First-principles data

At the r²SCAN level, TiCrC2 in P63/mmc (remark: metallic, and in good metals electrons carry most of the heat) shows a bulk-to-shear modulus ratio of 1.35, a longitudinal wave velocity of 9.54 km/s, a vt of 5.82 km/s, a mean acoustic wave velocity of 6.43 km/s, a TD of 917 K and a minimum lattice thermal conductivity of 2.7 W m-1 K-1. At the r²SCAN+rVV10 shifted to the HSE06 gap level, Rb₄GeSiS₆ in Cm, no. 8 shows a refractive index n (λ → ∞) of 1.92, an electronic dielectric constant of 3.68, an index of refraction n for 589 nm light of 1.97, a static electronic birefringence of 0.102, a double refraction for 589 nm light of 0.118 and an Abbe's number of 23. At the r²SCAN level, BaMoON₂ in C222₁, no. 20 shows a minimum molybdenum–nitrogen bond distance d_min of 1.76 Å, a minimum molybdenum–oxygen bond distance d_min of 1.94 Å and a minimum barium–oxygen bond distance d_min of 2.73 Å. According to r²SCAN, LaNiSb in P6₃/mmc, no. 194 has an average interband ε₂ between 800 and 2500 nm of 20. At the r²SCAN level, YTi2Ir3 in P4/mmm shows an ε1 at 633 nm of 6.7 and an imaginary permittivity ε″ at 633 nm of 32. At the r²SCAN level, CuNiSbS₃ in P2₁2₁2₁, no. 19 shows a bulk modulus K of 55 GPa. According to r²SCAN, Y₃Ag₂Ge₄ in C2/m, no. 12 has an interband imaginary permittivity ε″ at 0.5 eV of 34, an interband imaginary permittivity ε″ at 0.75 eV of 26, an interband imaginary permittivity ε″ at 1 eV of 27, an interband imaginary permittivity ε″ at 1.25 eV of 26, an interband imaginary permittivity ε″ at 1.5 eV of 19 and an interband imaginary permittivity ε″ at 2 eV of 20. At the r²SCAN level, Na₂SbF₅ in P2₁2₁2₁, no. 19 shows a convex hull distance ΔE_hull of 0.0 meV per atom, a cohesive energy of 3.91 eV per atom, a ρ of 3.59 g cm⁻³ and an E_form (SOC) of -2.770 eV per atom. As measured, Na2SbF5 (P212121) has a density of 3.541 g/cm³ (orthorhombic, X-ray). According to r²SCAN, ZrCoCuAl in F4̄3m, no. 216 has a Zr 4d PDOS at EF (states/eV/Zr atom) of 0.51, a Co 3d PDOS at EF (states/eV/Co atom) of 0.32, a Cu 3d PDOS at EF (states/eV/Cu atom) of 0.14 and an Al 3p PDOS at EF (states/eV/Al atom) of 0.13. At the r²SCAN level, TmTaO₄ in P2/c, no. 13 shows an elastic stiffness C46 of -3.1 GPa. At the r²SCAN level, BaCuIn₂Ge in I4mm, no. 107 shows a Drude plasma frequency of 4.15 eV, a r.m.s. Fermi speed of 7.48 ×10⁵ m/s, an electrical resistivity times electron MFP of 22.9 ×10⁻¹⁶ Ω m², a min. plasma freq. of 2.45 eV, a maximum plasma frequency of 4.78 eV and a ρλ along the most favorable axis of 17.9 ×10⁻¹⁶ Ω m². According to r²SCAN, Hf3Pd2Al4 in C2/m has a n(Hf 5d) per atom summed over filled states of 3.1, an occupied Hf 5d band center relative to the Fermi level of -2.29 eV, a n(Pd 4d) per atom summed over filled states of 9.2, an occupied Pd 4d band center relative to the Fermi level of -3.95 eV, a n(Al 3p) per atom summed over filled states of 2.3 and an occupied Al 3p band center relative to the Fermi level of -3.12 eV. According to r²SCAN, Ti₁₂PtAl₃ in P4/mmm, no. 123 has an elastic stiffness C11 of 157 GPa, an elastic stiffness C12 of 91.2 GPa, an elastic stiffness C13 of 97.4 GPa, an elastic stiffness C33 of 158 GPa, an elastic stiffness C44 of 60.4 GPa and an elastic stiffness C66 of 77.1 GPa. At the r²SCAN+rVV10 level, Na₃NpGe₂Te₆ in C2/m, no. 12 shows a Np 6d PDOS at EF (states/eV/Np atom) of 0.19, a Np 5f PDOS at EF (states/eV/Np atom) of 0.43, a Ge 4s PDOS at EF (states/eV/Ge atom) of 0.39, a Ge 4p PDOS at EF (states/eV/Ge atom) of 0.030, a Te 5s PDOS at EF (states/eV/Te atom) of 0.003 and a Te 5p PDOS at EF (states/eV/Te atom) of 0.47. At the HSE06 level, CuMg2Cl6 in C2/m shows a size of the largest magnetic moment inside any copper atomic sphere of 0.70 μ_B. At the r²SCAN+rVV10 level, La₆AsS₅ in C2/m, no. 12 shows a volume-normalised absorption cross-section of a small spherical particle in water over 400–700 nm of 25 μm²/μm³ and a volume-normalised absorption cross-section of a small spherical particle in water over 700–1350 nm of 26 μm²/μm³. At the r²SCAN level, In3Ga2Bi in Pn-3m shows a density of states at the Fermi level with spin-orbit coupling of 0.59 per eV per atom. At the r²SCAN level, PuZn₂ in Fd3̄m, no. 227 shows a density of states at the Fermi level with spin-orbit coupling of 0.93 per eV per atom. At the r²SCAN level, InAlF₆ in P3̄1c, no. 163 shows an electric field gradient Vzz at In of -2.79 ×10²¹ V/m², an EFG asymmetry parameter η at the In site of 0.00, an abs(CQ) for In of 52.2 MHz, a position of the highest-frequency peak in the indium NQR spectrum of 8.69 MHz, an electric field gradient Vzz at Al of -0.178 ×10²¹ V/m² and an EFG asymmetry parameter η at the Al site of 0.00. At the r²SCAN shifted to the HSE06 gap level, Na4NpO5 in I4/m shows a direct absorption onset at α = 1 μm⁻¹ of 5.05 eV, a computed absorption onset relative to the band gap of 0.89 eV, a direct absorption onset at α = 10 μm⁻¹ of 5.21 eV, a direct absorption coefficient at 589 nm of 0.00 per μm and an ideal solar cell efficiency for a 0.5 μm thick absorber with direct absorption only of 0.0 %. At the r²SCAN level, 119Sn Mössbauer spectroscopy of Na₃AgSn₂O₆ in C2/m, no. 12 shows a δIS (Sn, rel. to CaSnO₃ or SnO₂) of 0.28 mm/s, a quadrupolar splitting for Sn of -0.17 mm/s, an electric field gradient Vzz at Sn of 1.85 ×10²¹ V/m² and an EFG asymmetry parameter η at the Sn site of 0.71. At the r²SCAN level, LaYIn in I4mm, no. 107 shows a volume-normalised absorption cross-section of a small spherical particle in water over 400–700 nm of 17 μm²/μm³ and a volume-normalised absorption cross-section of a small spherical particle in water over 700–1350 nm of 5.0 μm²/μm³. According to HSE06, CrIrF₆ in R3̄, no. 148 has a computed bandgap of 3.50 eV. According to r²SCAN, Au2Zn in Immm has a mean Bader effective charge QB of Au of -0.34 e and a mean Bader effective charge QB of Zn of 0.68 e. At the r²SCAN level, Zr₆ZnIn in Pm3̄, no. 200 shows a formation energy from the elements of -0.20 eV per atom. According to r²SCAN shifted to the HSE06 gap+SOC, Ba₃Al₂Bi₄ in C2/c, no. 15 has a refractive index n (λ → ∞) of 3.77, an electronic dielectric constant of 14.2, an index of refraction n for 589 nm light of 3.72, a static electronic birefringence of 0.256, a double refraction for 589 nm light of 0.366 and a direct absorption onset at α = 1 μm⁻¹ of 0.38 eV. According to r²SCAN, Ni₂PtZn₂ in C2/m, no. 12 has an interband imaginary permittivity ε″ at 0.5 eV of 65, an interband imaginary permittivity ε″ at 0.75 eV of 49, an interband imaginary permittivity ε″ at 1 eV of 40, an interband imaginary permittivity ε″ at 1.25 eV of 32, an interband imaginary permittivity ε″ at 1.5 eV of 25 and an interband imaginary permittivity ε″ at 2 eV of 18. At the r²SCAN level, KLi₂SrH₅ in P4/mmm, no. 123 shows a formation energy from the elements of -0.47 eV per atom. At the r²SCAN level, Ni₇Pt in Fm3̄m, no. 225 shows an optical reflectivity R at 450 nm of 71 %, an optical reflectivity R at 550 nm of 69 %, an optical reflectivity R at 633 nm of 69 % and an optical reflectivity R at 650 nm of 69 %. At the r²SCAN+SOC level, NbO(PO₄) in Pna2₁, no. 33 shows a spin-orbit-induced spin splitting in the valence band of 0.00 meV and a SOC-induced conduction-band spin splitting of 0.00 meV. At the r²SCAN shifted to the HSE06 gap level, La2GaSbO7 in Imma shows a direct absorption onset at α = 1 μm⁻¹ of 4.21 eV, a computed absorption onset relative to the band gap of 0.27 eV, a direct absorption onset at α = 10 μm⁻¹ of 5.23 eV, a direct absorption coefficient at 589 nm of 0.00 per μm and an ideal solar cell efficiency for a 0.5 μm thick absorber with direct absorption only of 0.0 %. According to r²SCAN+U, CsK2PuCl6 in R3 has an absolute difference between majority- and minority-spin VBM energies of 1.88 eV and an energy of the other spin channel's band edge above the conduction band minimum of 1.68 eV.